{"formula": "ordered Ga0.8Al0.2As0.4Sb0.6", "sg": "Imm2", "case": "(100) plane strained biaxially by -1%", "xc": "PBEsol", "elastic strain energy [meV/atom]": 2.194, "average in-plane normal stress (+ tensile, − compressive) [GPa]": -1.263}
{"formula": "scheelite-type SrZnF4", "xc": "LDA", "theoretical energy gap [eV]": 5.00}
{"formula": "AgAlS2 (silver aluminium sulfide)", "sg": "P3m1", "case": "shear strain of +1.5% between the [1-100] and [0001] directions", "xc": "r²SCAN", "remark": "doubtful", "direction-averaged hole mass m_h (harmonic mean) [m_0]": 0.727}
{"formula": "KAlO2", "sg": "Pbca", "case": "+1.6% biaxial strain in the (001) plane, other dimensions held", "xc": "PBEsol", "remark": "without LO-TO splitting", "highest-frequency Γ mode without LO–TO splitting [1/cm]": 881}
{"formula": "CoPd5", "sg": "P-6m2", "case": "(0001) plane strained biaxially by -0.8%", "xc": "r2SCAN+rVV10", "net spin moment [μB/atom]": 0.65}
{"formula": "AsIn2AlO6", "sg": "R3", "xc": "r²SCAN", "direction-averaged hole mass m_h (harmonic mean) [m_0]": 2.114}
{"formula": "NaRuFeP2", "sg": "F222", "case": "I-4m2 ordered phase", "xc": "PBEsol+DMFT", "largest long-lived d-shell local moment in the paramagnetic state [μ_B]": 0.391, "highest instantaneous on-site magnetic moment of the d electrons [μ_B]": 1.743, "mass enhancement m*/m": 1.365}
{"formula": "RuTeSe", "sg": "P2/m", "case": "at the lattice parameters of FeTeSe", "xc": "LAK", "theoretical energy gap [eV]": 0.00}
{"formula": "AuPd2SnBi", "sg": "P3m1", "xc": "r2SCAN+rVV10", "heat of formation [eV per atom]": 0.00}
{"formula": "ZrSi3C2Ge2", "sg": "P-4m2", "xc": "PET-MAD-S 1.6 (machine-learned potential)", "elastic stiffness constant C11 [GPa]": 243.5, "elastic stiffness constant C12 [GPa]": 42.17, "elastic stiffness constant C13 [GPa]": 78.99, "elastic stiffness constant C33 [GPa]": 339.5, "elastic stiffness constant C44 [GPa]": -53.71}
{"formula": "GaSb", "sg": "Pa-3", "xc": "PBEsol", "theoretical energy gap [eV]": 0.00, "experiment": "GaSb (sphalerite, F-43m): band gap = 0.72 eV (at Γ)"}
{"formula": "Sr2LaMn2O7", "sg": "I4mm", "case": "↑↓↑↓ spin stacking of (100) planes", "xc": "PBEsol", "volume [Å^3/atom]": 12.2}